Computed values

W vacancy near the interface of amorphous Al2O3 on monolayer WSe2, 3.2 Å into the monolayer WSe2 from interface 2, at a site bonded to 6 Se, Fermi level at the VBM of monolayer WSe2, against bcc W | HISS (remark: one site in one model; includes a wider rearrangement of the stack; the carrier is trapped on other atoms nearby; not converged with the cell's size; a hybrid's energy for a metal is a doubtful reference; not checked against measurements) | ΔEf, charge state -4: 10.63 eV